## orthorhombic Ti3Fe (Immm, No. 71)
PBEsol results
lowest optical phonon at the zone centre (negative if imaginary): 153.9 cm⁻¹

## tetragonal YNbO4 (I4_1/amd, No. 141)
TPSS results
remark: doubtful: it includes the strain energy of another functional's geometry
energy relative to the I41/a structure: 111.0 meV/atom